Calculated properties

zinc blende Si0.5Ge0.5 [F-43m], Nb_Si center, an ordered alloy, charge 0, spin 1/2, about D2d symmetry, nucleus: Nb with 4 Ge at 2.54 Å, part of the defect and with the most spin by PBEsol on HSE06 geometries (remark: transition-metal guests' couplings missed their lab check; the orbital term is left out, and may be large) => axial part (A∥ − A_iso)/2 of the niobium-93 hyperfine tensor -58.2 MHz